Formula & Symmetry & Method & Lowest optical phonon at the zone centre (negative if imaginary) [cm⁻¹] \\
\hline
AuCr4GeC2 & P-6m2 & SevenNet-0 (machine-learned potential) & 70.09 \\